DFT results

gas-phase dissociative electron attachment e⁻ + tBuF → tBu + F⁻, parent molecule: tert-butyl fluoride
functional: B2GP-PLYP-D3(BJ)//ωB97X-D3(BJ)
remark: not checked against measurements
minimum energy thermochemically required for the reaction at 0 K: 1.51 eV

amorphous In-Ga-Zn oxide (In:Ga:Zn = 1:3:6), Ga atom (bonded to 4 O; 2.42 Å from the defect) at interstitial H (charge -1; as a hydroxyl; nearest metals Ga at 2.4 Å, Zn at 2.6 Å, In at 2.7 Å, In at 2.7 Å and Zn at 3.0 Å)
functional: HSE06 on r²SCAN geometries
remark: such values missed their lab check; a learned potential made the glass; metals trap two of the electrons, and in HSE06 such forms are almost never as stable as charge +1
⁷¹Ga quadrupolar coupling constant C_Q: 20.5 MHz

ZnInGaO₄ (R3m), point defect Er_Ga, ordered model, charge q = 0, n_def = 1×10²⁰ cm⁻³
functional: HSE06 (partly with r²SCAN force constants) + T-matrix and Boltzmann transport
remark: the same calculation in r2SCAN missed its lab check; the real, disordered material conducts heat much less well
κ_L (⊥ c, 300 K): 22.4 W/m·K
κ_ph(300 K) along c: 17.1 W/m·K

transition state (TS) of MoOCl₄(g) + SiH(OSiH₃)₃(g) → MoH(O)Cl₃(g) + SiCl(OSiH₃)₃(g), singlet path; second reactant: a molecular model of a hydride; surface modeled: silica
functional: ωB97X-D3(BJ)
imaginary frequency magnitude: 116 cm⁻¹
bond length d_Mo–Si of the additional bond between the two reacting species: 3.13 Å
Mo–Si Mayer BO (additional inter-reactant bond): 0.23
q_Hirshfeld (first reactant fragment): 0.09 e

monoclinic ZrO₂, point defect Oᵢ, charge -1, spin 1/2, about C1 symmetry, nucleus: Zr with 8 O at 2.06 to 2.37 Å, 2.36 Å from the atom with the most spin
functional: HSE06 hybrid DFT
remark: this charge is never the stable one; the isotropic part is numerically unsure by about 3 MHz; the isotropic part lacks core polarization
smallest-magnitude principal value of the ⁹¹Zr hyperfine tensor: 3.38 MHz
intermediate-magnitude principal value of the ⁹¹Zr hyperfine tensor: 4.56 MHz
largest-magnitude principal value of the ⁹¹Zr hyperfine tensor: 4.85 MHz

β-Ga₂O₃ (C2/m), point defect C_O, O site with 3 Ga ligands, mean bond length 1.91 Å, net spin moment 0 μB when the charge is +2 and 1 μB when it is +1, metastable geometry at charge +1
functional: HSE06 hybrid DFT
remark: one charge is never the lowest (negative U); the host also self-traps holes; such values missed their lab check
emission linewidth at 0 K for hole capture by the +1 charge state: 0.57 eV

clean Si(100)-p(2×2) surface with asymmetric dimers, B atom (in B2H6; bonded to 3 H, and to Si of the surface) of reacted B2H6 (rearranged), areal coverage of 0.85 per square nanometer
functional: r²SCAN+rVV10
remark: other products may be lower
shortest B–H bond: 1.19 Å
d_max(B–H): 1.34 Å
interatomic distance of the B-Si bond (adsorbate to substrate): 2.03 Å
height above the topmost non-hydrogen atom of the adsorbate-free surface: 1.8 Å

interstitial H near the interface of pseudomorphic Si₀.₇₅Ge₀.₂₅ on Si(001), 4.1 Å into the Si from interface 1, bonded to 2 Si at charge +1, bonded to 1 Si at charge -1, Fermi level at the VBM of Si0.75Ge0.25, against H2 molecules
functional: r2SCAN meta-GGA
remark: one site in one model; not checked against measurements
defect formation energy in charge state 0: 1.67 eV
defect formation energy in charge state -1: 1.93 eV